First-principles data

compound; space group; system; method; remark; electron affinity [eV]; experiment
rock salt strontium sulphide(001); #225; d_slab = 8.9 Å; HSEsol; -; 1.83; -
Bi2Sb2SeTe5; #10; two-dimensional structure, 1L; LDA; -; 4.45; -
ceria (cerium(IV) oxide); -; (111) slab, d_slab = 6.3 Å; PBE+D3(BJ); -; 4.49; CeO2 (Fm-3m): electron affinity = 4 eV (from conduction band minimum versus vacuum)
MgSn2GeO4; -; sheet; PBEsol; doubtful; 2.83; -
monoclinic ZrO2; P21/c; (010) surface, 7.8 Å film; WC; -; 0.83; ZrO2 (phase not stated): electron affinity = 2.07 eV
In5GaSe6; -; two-dimensional structure; HSE06@PBE; doubtful; 3.95; -
fluorite calcium difluoride(111); -; d_slab = 12.6 Å; HSE06@PBE; -; 1.08; -
MgBe2As2(11-20); #164; d_slab = 3.8 Å; LAK; -; 3.30; -
gallium(II) selenide; -; V_Se^0 defect in a sheet, 36-atom host supercell; r2SCAN; -; 4.58; -
Al2PAs; P3m1; (11-20) surface, 7.8 Å film; PBE+D4; -; 3.90; -
In5N2As3; R3m; (11-20) surface, 5.9 Å film; PBEsol; -; 4.55; -
InAlNSb; P3m1; (11-20) surface, 3.9 Å film; PBE; -; 3.66; -
zirconium orthogermanate; -; (001) thin film, ≈10 Å thick, O → Se substitution at the outermost O sites; PBEsol; -; 4.55; -
MgCdSSe(11-20); #160; d_slab = 8.3 Å; PBE+D4; -; 3.90; -
ZrSeS2; #6; two-dimensional structure, 1L; r2SCAN+D3(BJ); doubtful; 4.75; -
InGaNAs; R3m; (11-20) surface, 5.6 Å film; PBE; -; 4.53; -
gallium orthoniobate(100); #119; d_slab = 7.6 Å; PBEsol; -; 4.24; -
PbCdSSe; R3m; (11-20) surface, 6.3 Å film; r2SCAN+rVV10; -; 3.60; -
GeSb2Se2Te2; R3m; sheet, 1 layer; rSCAN; doubtful; 5.15; -
r-BN; R3m; sheet, 1 layer; HSE06@PBE; -; 0.99; BN (cubic, F-43m): electron affinity = -0.3 eV
HfGeO4; Cmmm; (100) surface, 6.6 Å film; PBE; -; 6.37; -
Sn2ZrPtS8; -; two-dimensional structure; PBE; -; 5.31; -
In2NP(11-20); #156; d_slab = 3.8 Å; PBE+D3(BJ); -; 3.75; -
germanium(IV) selenide(110); #205; d_slab = 9.6 Å; PBEsol; -; 4.04; -
SrCaPCl(110); #123; d_slab = 12.1 Å; revPBE+D3(BJ); -; 2.22; -
cadmium germanium nitride(11-20); #156; d_slab = 8.2 Å; PBEsol; -; 4.94; -
CdZn3O4(11-20); #156; d_slab = 8.2 Å; r2SCAN; -; 4.73; -
wurtzite GaAs; P63mc; (10-10) surface, 13.8 Å film; PBE+D3(BJ); -; 3.79; GaAs (F-43m): electron affinity = 4.07 eV (300 K)
CdZn2S2Se(100); #119; d_slab = 5.9 Å; HSE06@PBE; -; 3.60; -
aluminium nitride(10-10); -; d_slab = 5.4 Å; HSE06@PBE; -; 2.86; AlN (P63mc): electron affinity = 1.9 eV
RuTe2; -; (010) film, about 13 Å thick, with S for the outermost Te; r2SCAN; -; 4.76; -
Sr3CaCd4Br16; -; two-dimensional structure; PBE; -; 4.17; -